First-principles data

compound & system & theory & remark & shortest bond length Ni-Ni [Å] & longest bond length Ni-Ni [Å] & bond length Ni-N (to the adsorbate) [Å] \\
\hline
bare Ni(111) slab & surface Ni atom (bonded to 9 Ni, and to N of the adsorbate; 0.1 Å above the adsorbate-free surface's top heavy atom) beside the adsorbed product of the step NH3 → NH2* + H* (NH3 dissociates at a bond to H), coverage 1.20 per nm² & r²SCAN+rVV10 & the product may have lower forms & 2.44 & 2.52 & 1.90 \\